formula  system  theory  Wiberg bond order between the central Si and the leaving C  IAO partial charge of the central Si [e]  net atomic charge of the leaving C from IAO population analysis [e]  Wiberg index of the Si–F bond just formed
intermediate in the aqueous cleavage of the Si-C bond of Si(OH)3-CH3 (a cluster model of a low-k organosilicate) by HF  2 further explicit waters, etchant at 1 mol/L, associative path; at this point: adduct  ωB97M-V/SMD//B3LYP-D4  0.76  1.83  -0.93  0.45